## Co3Si2 (P-3m1), (10-10) surface, 9.7 Å film
HISS results
vacuum work function: 4.6 eV

## BaMnCoP2 (I-4m2), (100) surface, 5.7 Å film
r²SCAN results
remark: doubtful
vacuum work function: 3.4 eV

## gadolinium copper germanide GdCuGe (P6_3/mmc), (11-20) face, slab thickness = 8.4 Å
HSE results
vacuum work function: 3.8 eV

## Pt-Pd compound Pt2Pd5 (C2/m), (001) face, slab thickness = 12.2 Å
HSE12s results
vacuum work function: 5.0 eV

## yttrium gold telluride Y5AuTe4 (I4/m), (001) face, slab thickness = 12.1 Å
GGA-PBEsol results
vacuum work function: 3.3 eV

## PuCl3 (P63/m), (0001) surface, 8.3 Å film
GGA-PBEsol results
remark: doubtful
vacuum work function: 5.4 eV

## cobalt aluminum silicide Co2AlSi (Fm-3m), (110) face, slab thickness = 7.9 Å
r²SCAN results
remark: doubtful
vacuum work function: 4.8 eV

## magnesium diboride (MgB2), thin film exposing the (10-11) face, film thickness ~11 Å
r²SCAN results
vacuum work function: 3.5 eV

## In3AlP4 (R-3m), (11-20) surface, 7.6 Å film
MS-PBEl results
vacuum work function: 5.0 eV

## Pt8In (I4/mmm), (001) surface, 5.9 Å film
r²SCAN results
vacuum work function: 5.5 eV

## tantalum monoarsenide (TaAs) (P6_3/mmc), (10-10) face, slab thickness = 8.7 Å
GGA-PBEsol results
vacuum work function: 4.4 eV

## Dy-Ni-In compound DyNiIn2 (Cmcm), (001) face, slab thickness = 3.7 Å
r²SCAN results
vacuum work function: 3.9 eV

## TiNiCuAl (F-43m), (110) surface, 4.2 Å film
r²SCAN+rVV10 results
vacuum work function: 4.5 eV

## (11-20) In1 Sb1 Se2 surface (R-3m), slab thickness = 14.6 Å
r²SCAN+rVV10+SOC results
vacuum work function: 4.2 eV

## Ti-Co-Cu compound Ti3Co2Cu, thin film exposing the (110) face, approximately 8 Å thick, with Ru on the outermost Co sites
r²SCAN results
vacuum work function: 4.3 eV

## Ti5Ni6Al (Immm), (001) surface, 6.0 Å film
vdW-DF2 results
vacuum work function: 4.1 eV

## palladium monosulfide (PdS) (P4_2/mmc), (101) face, slab thickness = 6.0 Å
TASK results
vacuum work function: 5.8 eV

## (010) In3 S2 Se2 surface (C2/m), slab thickness = 5.8 Å
GGA-PBEsol results
vacuum work function: 5.3 eV

## HfIrAl2 (Cmcm), (010) surface, 19.1 Å film
r²SCAN results
vacuum work function: 3.6 eV

## Hf-Zn-In compound Hf2ZnIn, thin film exposing the (110) face, approximately 8 Å thick, with Mg on the outermost In sites
DFT-LDA results
vacuum work function: 3.6 eV

## Mg-Ti-Mo compound MgTi2Mo (P4/mmm), (110) face, slab thickness = 9.1 Å
WC results
vacuum work function: 3.8 eV

## V-Cr compound V4Cr3 (Cm), (010) face, slab thickness = 7.2 Å
GGA-PBEsol results
vacuum work function: 4.1 eV

## Ba-Pt-Cu compound Ba2PtCu (R3m), (11-20) face, slab thickness = 8.9 Å
HISS results
vacuum work function: 2.5 eV

## Pt-Ag compound PtAg, thin film exposing the (10-11) face, thickness ≈ 9 Å, indexed as {20-21} in the underlying hexagonal cell, Zn substituted for the outermost Ag
r²SCAN results
vacuum work function: 4.9 eV